Simulation summary

With mBEEF, we obtain for Ba2ZnIn intermetallic (No. 123) an average volume per atom of 37.3 A^3/atom.
With DFT-PBEsol, we obtain for Ti4Mo3Cu intermetallic (No. 47) a lowest zone-center optical phonon frequency (negative if imaginary) of 107.4 cm-1, an electron-phonon mass enhancement parameter λ of 0.760 and an electronic MFP λe (T = 300 K) of 2.712 nm.
With hybrid DFT (HSE06), we obtain for magnesium oxide (MgO2) (No. 63) a ΔEf of -1.46 eV per atom. In experiments on MgO2 (Pa-3), the formation enthalpy is -148.9 kcal/mol (298 K).
With DFT-PBEsol, we obtain for BaZnAl3 intermetallic (No. 119) an average DOS within approximately ±0.2 eV of the Fermi level of 0.344 states/eV per atom, a G_Hill of 34.25 GPa, a Young's modulus (Voigt–Reuss–Hill average) of 85.11 GPa, an elastic modulus C11 of 96.67 GPa, an elastic modulus C12 of 17.90 GPa and an elastic modulus C13 of 44.66 GPa.
Calculations on francium potassium titanium chloride (FrKTiCl6) (No. 216) with hybrid DFT (HSE06) yield a calculated minimum direct band gap of 3.658 eV, a G_Hill of 2.02 GPa, a Young's modulus (Voigt–Reuss–Hill average) of 5.69 GPa, an elastic modulus C11 of 15.58 GPa, an elastic modulus C12 of 7.51 GPa and an elastic modulus C44 of 1.22 GPa.
Calculations on HfSn2 intermetallic (No. 139) with DFT (r2SCAN) yield a ΔEf of -0.13 eV per atom.
Calculations on In3AlAs2Sb2 (No. 35) (uniaxially strained by -0.5% along [010]) with hybrid DFT (HSE06) yield a lowest zone-center optical phonon frequency (negative if imaginary) of 47.42 cm-1.
With r2SCAN+rVV10, we obtain for ScTiNi4Al2 (P4/mmm) (on the lattice of ScTiCu4Al2) an average DOS within approximately ±0.2 eV of the Fermi level of 0.659 states/eV per atom.